cubic intermetallic ZrCrRuAl (F-43m, No. 216) / r2SCAN / Zr 4d PDOS per atom integrated over occupied states 3.1 / occupied Zr 4d band centre relative to the VBM -2.46 eV / Cr 3d PDOS per atom integrated over occupied states 5.0 / occupied Cr 3d band centre relative to the VBM -2.36 eV / Ru 4d PDOS per atom integrated over occupied states 7.4 / occupied Ru 4d band centre relative to the VBM -2.37 eV
trigonal lead mercury neptunium bromide (PbHgNpBr6) (P-31c, No. 163) / r2SCAN+rVV10 / Np 5f PDOS per atom integrated over occupied states 3.9 / occupied Np 5f band centre relative to the VBM -1.69 eV / Br 4p PDOS per atom integrated over occupied states 5.3 / occupied Br 4p band centre relative to the VBM -2.95 eV
triclinic (NHXeSF5)(AsF6) (P-1, No. 2) / r2SCAN+rVV10 / As 4s PDOS per atom integrated over occupied states 0.6 / occupied As 4s band centre relative to the VBM -9.48 eV / As 4p PDOS per atom integrated over occupied states 0.9 / occupied As 4p band centre relative to the VBM -5.67 eV / N 2p PDOS per atom integrated over occupied states 3.7 / occupied N 2p band centre relative to the VBM -3.21 eV
La2NiRh3Sn4 (P-4m2) / r2SCAN / Rh 4d PDOS per atom integrated over occupied states 8.5 / occupied Rh 4d band center relative to the Fermi level -2.37 eV / Sn 5s PDOS per atom integrated over occupied states 1.3 / occupied Sn 5s band center relative to the Fermi level -7.84 eV / Sn 5p PDOS per atom integrated over occupied states 2.7 / occupied Sn 5p band center relative to the Fermi level -2.97 eV
monoclinic C6H17BClN (P2_1, No. 4) / r2SCAN+rVV10 / C 2p PDOS per atom integrated over occupied states 3.1 / occupied C 2p band centre relative to the VBM -4.06 eV / H 1s PDOS per atom integrated over occupied states 0.7 / occupied H 1s band centre relative to the VBM -4.11 eV / B 2p PDOS per atom integrated over occupied states 2.1 / occupied B 2p band centre relative to the VBM -2.27 eV
monoclinic intermetallic BaAg2Bi2 (P2_1/m, No. 11) / r2SCAN+rVV10 / Ba 5p PDOS per atom integrated over occupied states 6.0 / occupied Ba 5p band center relative to the Fermi level -13.94 eV / Ag 4d PDOS per atom integrated over occupied states 9.9 / occupied Ag 4d band center relative to the Fermi level -4.81 eV / Bi 6s PDOS per atom integrated over occupied states 1.9 / occupied Bi 6s band center relative to the Fermi level -10.92 eV
cubic protactinium iron boride (PaFe3B) (Pm-3m, No. 221) / r2SCAN / B 2p PDOS per atom integrated over occupied states 2.6 / occupied B 2p band center relative to the Fermi level -4.44 eV
BiGaTe (Pm) / r2SCAN+rVV10 / Ga 4p PDOS per atom integrated over occupied states 1.9 / Te 5s PDOS per atom integrated over occupied states 1.7 / occupied Te 5s band centre relative to the VBM -11.19 eV / Te 5p PDOS per atom integrated over occupied states 4.2 / occupied Te 5p band centre relative to the VBM -2.78 eV
triclinic CuCo2Fe3(PO4)6 (P1, No. 1) / r2SCAN+U / P 3p PDOS per atom integrated over occupied states 1.0 / occupied P 3p band center relative to the Fermi level -5.20 eV / O 2p PDOS per atom integrated over occupied states 5.1 / occupied O 2p band center relative to the Fermi level -3.05 eV
monoclinic Ti2Te2S (P2_1/m, No. 11) / r2SCAN / Ti 3d PDOS per atom integrated over occupied states 2.8 / occupied Ti 3d band center relative to the Fermi level -2.37 eV / Te 5s PDOS per atom integrated over occupied states 1.8 / occupied Te 5s band center relative to the Fermi level -11.54 eV / Te 5p PDOS per atom integrated over occupied states 4.4 / occupied Te 5p band center relative to the Fermi level -3.13 eV
tetragonal rubidium lanthanum titanium oxide (RbLaTiO4) (P4/nmm, No. 129) / r2SCAN / Rb 4p PDOS per atom integrated over occupied states 6.0 / occupied Rb 4p band centre relative to the VBM -9.33 eV / La 5d PDOS per atom integrated over occupied states 1.2 / occupied La 5d band centre relative to the VBM -1.97 eV / La 4f PDOS per atom integrated over occupied states 0.2 / occupied La 4f band centre relative to the VBM -1.13 eV
monoclinic intermetallic La3Cu2In3 (C2/m, No. 12) / r2SCAN / In 5s PDOS per atom integrated over occupied states 1.2 / occupied In 5s band center relative to the Fermi level -5.50 eV / In 5p PDOS per atom integrated over occupied states 2.2 / occupied In 5p band center relative to the Fermi level -1.76 eV
cubic Sc6Ga2ON (Fm-3m, No. 225) / r2SCAN / O 2p PDOS per atom integrated over occupied states 4.9 / occupied O 2p band center relative to the Fermi level -7.22 eV / N 2p PDOS per atom integrated over occupied states 4.2 / occupied N 2p band center relative to the Fermi level -4.89 eV
monoclinic strontium bismuth antimonide (SrBiSb) (P2_1/m, No. 11) / r2SCAN+rVV10 / Sb 5p PDOS per atom integrated over occupied states 3.9 / occupied Sb 5p band center relative to the Fermi level -2.90 eV
triclinic gold gallium antimonide (Au4GaSb) (P-1, No. 2) / r2SCAN / Au 5d PDOS per atom integrated over occupied states 9.7 / occupied Au 5d band center relative to the Fermi level -4.68 eV / Ga 4s PDOS per atom integrated over occupied states 1.5 / occupied Ga 4s band center relative to the Fermi level -6.35 eV / Ga 4p PDOS per atom integrated over occupied states 2.2 / occupied Ga 4p band center relative to the Fermi level -4.13 eV
monoclinic Ba6SeS3Br2 (C2/m, No. 12) / r2SCAN+rVV10 / Ba 5p PDOS per atom integrated over occupied states 6.0 / occupied Ba 5p band center relative to the Fermi level -14.78 eV / Se 4p PDOS per atom integrated over occupied states 5.4 / occupied Se 4p band center relative to the Fermi level -3.70 eV / S 3p PDOS per atom integrated over occupied states 5.4 / occupied S 3p band center relative to the Fermi level -4.04 eV
tetragonal rubidium titanium fluoride (Rb3TiF7) (P4/mbm, No. 127) / r2SCAN / Rb 4p PDOS per atom integrated over occupied states 6.0 / occupied Rb 4p band centre relative to the VBM -7.98 eV / Ti 3d PDOS per atom integrated over occupied states 1.8 / occupied Ti 3d band centre relative to the VBM -4.24 eV / F 2p PDOS per atom integrated over occupied states 5.6 / occupied F 2p band centre relative to the VBM -2.77 eV
orthorhombic calcium gold antimonide (Ca3AuSb2) (Pnma, No. 62) / r2SCAN+rVV10 / Au 5d PDOS per atom integrated over occupied states 9.8 / occupied Au 5d band center relative to the Fermi level -5.50 eV / Sb 5s PDOS per atom integrated over occupied states 1.8 / occupied Sb 5s band center relative to the Fermi level -9.85 eV / Sb 5p PDOS per atom integrated over occupied states 4.7 / occupied Sb 5p band center relative to the Fermi level -2.78 eV
orthorhombic C8H6O5Zn (Pca2_1, No. 29) / r2SCAN+rVV10 / O 2p PDOS per atom integrated over occupied states 4.8 / occupied O 2p band centre relative to the VBM -3.40 eV
Pd2ZnIn (P4/mmm) / r2SCAN / In 5p PDOS per atom integrated over occupied states 2.3 / occupied In 5p band center relative to the Fermi level -3.92 eV
triclinic C26H38N6S2 (P-1, No. 2) / r2SCAN+rVV10 / S 3p PDOS per atom integrated over occupied states 4.5 / occupied S 3p band centre relative to the VBM -1.00 eV
K5H3Br2 (C2/m) / r2SCAN+rVV10 / K 3p PDOS per atom integrated over occupied states 6.0 / occupied K 3p band centre relative to the VBM -13.04 eV / H 1s PDOS per atom integrated over occupied states 1.6 / occupied H 1s band centre relative to the VBM -0.33 eV / Br 4p PDOS per atom integrated over occupied states 5.8 / occupied Br 4p band centre relative to the VBM -2.40 eV
Tl3Zn2NiF9 (P-3m1) / r2SCAN+U / Tl 6s PDOS per atom integrated over occupied states 1.9 / occupied Tl 6s band centre relative to the VBM -1.85 eV / Tl 6p PDOS per atom integrated over occupied states 0.5 / occupied Tl 6p band centre relative to the VBM -3.62 eV / Zn 3d PDOS per atom integrated over occupied states 10 / occupied Zn 3d band centre relative to the VBM -4.14 eV
tetragonal intermetallic MoPd5Au2 (I4/mmm, No. 139) / r2SCAN / Mo 4d PDOS per atom integrated over occupied states 5.0 / occupied Mo 4d band center relative to the Fermi level -2.99 eV / Pd 4d PDOS per atom integrated over occupied states 9.3 / occupied Pd 4d band center relative to the Fermi level -3.07 eV / Au 5d PDOS per atom integrated over occupied states 9.7 / occupied Au 5d band center relative to the Fermi level -4.18 eV
rhombohedral Sc2PTe2 (R-3m, No. 166) / r2SCAN+rVV10 / Sc 3d PDOS per atom integrated over occupied states 1.8 / P 3p PDOS per atom integrated over occupied states 4.1 / occupied P 3p band center relative to the Fermi level -2.59 eV / Te 5s PDOS per atom integrated over occupied states 1.8 / occupied Te 5s band center relative to the Fermi level -10.34 eV / Te 5p PDOS per atom integrated over occupied states 4.4
La2YIr9 (R-3m) / r2SCAN / La 5d PDOS per atom integrated over occupied states 2.3 / occupied La 5d band center relative to the Fermi level -2.88 eV / La 4f PDOS per atom integrated over occupied states 0.2 / occupied La 4f band center relative to the Fermi level -1.85 eV / Y 4d PDOS per atom integrated over occupied states 2.0 / occupied Y 4d band center relative to the Fermi level -2.97 eV
Ag2Sn2Te3 (P21/c) / r2SCAN+rVV10 / Ag 4d PDOS per atom integrated over occupied states 9.8 / occupied Ag 4d band center relative to the Fermi level -4.89 eV / Sn 5s PDOS per atom integrated over occupied states 1.8 / occupied Sn 5s band center relative to the Fermi level -6.86 eV / Sn 5p PDOS per atom integrated over occupied states 2.0 / Te 5s PDOS per atom integrated over occupied states 1.8
cubic intermetallic ScVRu2 (Fm-3m, No. 225) / r2SCAN / Sc 3d PDOS per atom integrated over occupied states 1.9 / occupied Sc 3d band center relative to the Fermi level -2.89 eV / V 3d PDOS per atom integrated over occupied states 3.7 / occupied V 3d band center relative to the Fermi level -2.58 eV / Ru 4d PDOS per atom integrated over occupied states 7.4 / occupied Ru 4d band center relative to the Fermi level -2.95 eV
orthorhombic CsBaAsS4 (Pnma, No. 62) / r2SCAN+rVV10 / Cs 5p PDOS per atom integrated over occupied states 6.0 / occupied Cs 5p band centre relative to the VBM -7.48 eV / Ba 5p PDOS per atom integrated over occupied states 6.0 / occupied Ba 5p band centre relative to the VBM -11.94 eV / As 4s PDOS per atom integrated over occupied states 1.4 / occupied As 4s band centre relative to the VBM -12.98 eV
triclinic C11H13N2O2PS (P-1, No. 2) / r2SCAN+rVV10 / C 2p PDOS per atom integrated over occupied states 2.8 / occupied C 2p band centre relative to the VBM -5.08 eV / H 1s PDOS per atom integrated over occupied states 0.7 / occupied H 1s band centre relative to the VBM -5.47 eV / P 3p PDOS per atom integrated over occupied states 1.6 / occupied P 3p band centre relative to the VBM -6.53 eV
tetragonal intermetallic Zr2RuPdBi2 (I-42d, No. 122) / r2SCAN / Zr 4d PDOS per atom integrated over occupied states 2.9 / occupied Zr 4d band centre relative to the VBM -1.94 eV / Ru 4d PDOS per atom integrated over occupied states 7.6 / occupied Ru 4d band centre relative to the VBM -1.85 eV / Pd 4d PDOS per atom integrated over occupied states 9.2 / occupied Pd 4d band centre relative to the VBM -3.86 eV
hexagonal intermetallic V3Ni12Al (P-6m2, No. 187) / r2SCAN / V 3d PDOS per atom integrated over occupied states 3.9 / occupied V 3d band center relative to the Fermi level -2.91 eV / Ni 3d PDOS per atom integrated over occupied states 8.8 / occupied Ni 3d band center relative to the Fermi level -2.48 eV / Al 3p PDOS per atom integrated over occupied states 2.6 / occupied Al 3p band center relative to the Fermi level -4.61 eV